DFT results

intermetallic HfCu3 (space group #221) by hybrid DFT (HSE06) -> formation energy from the elements 0.2 eV atom⁻¹
titanium carbide (TiC) (space group #187) by DFT (r2SCAN) -> formation energy from the elements -0.3 eV atom⁻¹; vs expt.: TiC (Fm-3m): formation enthalpy = -183.4 kJ/mol (298 K)
intermetallic Mg5Ag3 (space group #65) by TM (remark: doubtful: it includes the strain energy of another functional's geometry) -> formation energy from the elements -0.1 eV atom⁻¹
GaLaOSe2 (space group #57) by MACE-MPA-0 (machine-learned potential) -> formation energy from the elements -1.9 eV atom⁻¹
Ga3AlPBiAs2 (space group #6) by DFT (r2SCAN) -> formation energy from the elements -0.3 eV atom⁻¹
hafnium molybdenum nitride (HfMoN2) (space group #149) by hybrid DFT (HSE06) -> formation energy from the elements -0.9 eV atom⁻¹
Ga2BaSeSTe2 (space group #40) by PET-MAD-S 1.6 (machine-learned potential) -> formation energy from the elements -1.1 eV atom⁻¹
intermetallic HfTaIn4 (space group #123) by hybrid DFT (HSE06) -> formation energy from the elements 0.0 eV atom⁻¹
TiFeCoIn (space group F-43m) by DFT (LDA) -> formation energy from the elements -0.3 eV atom⁻¹
cesium lanthanum lutetium sulfide (Cs3LaLu2S6) (space group #8) by GAM (remark: doubtful: it includes the strain energy of another functional's geometry) -> formation energy from the elements -1.5 eV atom⁻¹
intermetallic Sn4Pb (space group #87) by DFT (PBEsol) -> formation energy from the elements 0.0 eV atom⁻¹
Hg6S5Se (space group #12) by SevenNet-l3i5 (machine-learned potential) -> formation energy from the elements 0.0 eV atom⁻¹